Computed values

[PBEsol] Fe3RuZn12 in Amm2, #38 (remark: not the ground state): average DOS within approximately ±0.4 eV of the Fermi level = 0.471 states/eV per atom, near-E_F spin polarization = -34.36 %, largest local spin magnetic moment μ_spin = 1.898 μB, alloy formation enthalpy from the I4/mmm parent compounds RuZn3 and FeZn3 = -5.458 meV per atom
[r²SCAN+SOC] Mg4Pd2Sr in P4_2/mnm, #136, neutral antisite Mg on the Pd sublattice (Mg_Pd), simulation box of 28 atoms: average DOS within approximately ±0.4 eV of the Fermi level = 0.405 states/eV per atom
[PBEsol] Mg4Zn3 in R-3, #148, Ag-for-Mg substitution (Ag_Mg) (next to 8 Mg and 6 Zn), 1-in-16 replacement: average DOS within approximately ±0.4 eV of the Fermi level = 0.294 states/eV per atom
[r2SCAN] Zr9Mo3PdRh5 in P312, far pair: average DOS within approximately ±0.4 eV of the Fermi level = 0.573 states/eV per atom, E_int of the pair (< 0 for attraction) = -0.080 eV